First-principles data

PBEsol gives a single Mn adatom on Ti(0001) (remark: the program warned about an electronic state; functionals disagree on its spin) an energy change upon incorporation by exchange with a surface atom of -1.113 eV.

r2SCAN+rVV10 predicts that a single Co adatom on Cu(111) with Zr in a quarter of its top layer (remark: the adatom is metastable, as it's lower once it enters or rearranges the surface; functionals disagree on its spin; the added element's arrangement is assumed) has an energy change upon incorporation by exchange with a surface atom of -0.908 eV.

r2SCAN+rVV10 gives a Mg adatom on Au(111) an energy change upon incorporation by exchange with a surface atom of -0.324 eV.

r2SCAN+rVV10 gives a single Mo adatom on Al(111) with Ru in a quarter of its top layer (remark: the adatom is metastable, as it's lower once it enters or rearranges the surface; the adatom is partly embedded, or the surface buckles under it; functionals disagree on its spin; the added element's arrangement is assumed) an energy change upon incorporation by exchange with a surface atom of -1.357 eV.

r2SCAN+rVV10 gives a Zn adatom on Ag(100) an energy change upon incorporation by exchange with a surface atom of 0.162 eV.

PBEsol gives a Pd adatom on Rh(110) an energy change upon incorporation by exchange with a surface atom of 0.418 eV.

PBEsol predicts that a single In adatom on Pd(100) has an energy change upon incorporation by exchange with a surface atom of 0.082 eV.

PBEsol predicts that an isolated Mo adatom on a pseudomorphic Ru monolayer on Ta(110) (remark: the adatom is metastable, as it's lower once it enters or rearranges the surface; the clean slab's structure differs between functionals; the added element's arrangement is assumed) has an energy change upon incorporation by exchange with a surface atom of 0.032 eV.

r2SCAN+rVV10 gives a Ge adatom on Mo(211) (remark: the slab's magnetism may be an artefact) an energy change upon incorporation by exchange with a surface atom of 0.865 eV.

RPBE gives a Co adatom on Fe(100) an energy change upon incorporation by exchange with a surface atom of 0.209 eV.